According to r²SCAN+rVV10, Ag2SiSeS2 (Imm2) has a bulk modulus of 62 GPa. According to the study of doping limits (r²SCAN+rVV10, against HSE06's band edges), InSe (indium selenide) (R3m) has a n-type doping limit below the conduction-band bottom of -0.70 eV and a p-type doping limit above the valence-band top of -0.42 eV. According to HSE06, Li2Ba4Cd3As6 (lithium barium cadmium arsenide) (Cmcm) has a calculated band gap of 0.97 eV. According to r²SCAN, the (230) face of Cd4OS3 (Pmn21) has a surface energy of 0.48 J/m². According to r²SCAN+rVV10, B2 LaMg (Pm-3m) has a density of 4.36 g/cm³, a cohesive energy of 3.14 eV/atom and a states at Fermi level of 1.042 per eV per atom. At the evGW0 from r²SCAN level, MgGeP2 (I-42d) shows a least direct gap by evGW0 of 2.39 eV. Measurements on MgGeP2 (sphalerite, F-43m) find a band gap of 2.0 eV. At the r²SCAN+U level, VMo2O6 (vanadium molybdenum oxide) (P42/mnm) shows a density of 5.70 g/cm³, an energy above competing phases of 14 meV/atom and a states at Fermi level of 0.20 per eV per atom. According to r²SCAN, intermetallic NaCu4Al8 (I4/mmm) (non-spin-polarized) has a calculated band gap of 0.00 eV. At the r²SCAN level, Pt4AlGe3 (platinum aluminum germanide) (Cm) shows a volume of 16.8 Å³ per atom. At the derived from HSE06 and from a hydrogen-like model (on r²SCAN+rVV10's band mass) level, the Li_{Be} defect in CdBe4Te5 (cadmium beryllium telluride) (I-4m2) shows a distance of the dopant's acceptor level from the nearer band edge of 0.09 eV. According to r²SCAN, monazite-type BiPO4 has a net magnetic moment of 0.00 μB per atom. At the r²SCAN+rVV10 level, NaAgTe (sodium silver telluride) (Pnma) shows a formation energy of -0.64 eV per atom. According to r²SCANh, Y3BiO7 (yttrium bismuth oxide) (Cmcm) has a calculated band gap of 2.85 eV. At the r²SCAN+rVV10 level, zinc-blende BeS (F-43m) shows a volume of 14.3 Å³ per atom. At the HSE06 level, BiCu4Rh3(SO4)8 (C2/m) shows a calculated band gap with spin-orbit coupling of 1.73 eV, a density of 3.83 g/cm³ and an energy above competing phases of 56 meV/atom. At the r²SCAN level, the N_{i} defect in intermetallic Hf3Pd12Zn (P4/mmm) shows a binding energy of one added N atom of -1.15 eV, a volume that one added N atom takes up of 9.2 Å³ and a change of the cell's net moment with one N atom added of 0.00 μB. According to r²SCAN+rVV10, TaVC (tantalum vanadium carbide) (P3m1) has a density of 11.00 g/cm³, an energy above competing phases of 58 meV/atom, a cohesive energy of 7.59 eV/atom and a states at Fermi level of 0.29 per eV per atom. At the r²SCAN level, the (100) face of L10 NiPt shows a work function of 4.80 eV. At the r²SCAN level, the (301) face of intermetallic Fe5Ni4 (I4/mmm) shows a surface energy of 2.23 J/m². At the r²SCAN level, intermetallic Mg3In (R-3m) shows a net magnetic moment of 0.00 μB per atom. According to r²SCAN, the (0001) surface of Sc3Mg2Os (P-3m1) has a surface energy of 1.15 J/m². According to r²SCAN+rVV10, BaCuTe2 (barium copper telluride) (P4/nmm) has a volume of 30.4 Å³ per atom. At the r²SCAN level, CsGdCdS3 (Cmcm) shows a density of 4.68 g/cm³, an energy above competing phases of 6 meV/atom and a cohesive energy of 4.11 eV/atom. At the r²SCAN+rVV10 level, the (011) surface of CsTmZnTe3 (Cmcm) shows a surface energy of 0.41 J/m².